Calculated properties

crystal & space group & functional & result \\
\hline
AuCTi2 MAX phase & - & PBEsol & N(E) within ~0.2 eV of EF 0.790 states/eV per atom; arithmetic mean of the Voigt and Reuss shear moduli 69.52 GPa; E_VRH 184.3 GPa; C11 270.9 GPa; C12 151.4 GPa; C13 102.0 GPa \\
BaHfPSb & Cm & optPBE-vdW & N(E) within ~0.4 eV of EF 0.287 states/eV per atom; BaHfP2–BaHfSb2 mixing energy (R-3m endmembers as reference) 34.70 meV per atom \\
MoP4 (molybdenum tetraphosphide) & C2/c & r²SCAN & volume 16.3 Å³ per atom \\
S2Se4Sn3 & P3m1 & sX-LDA & computed energy gap 1.05 eV \\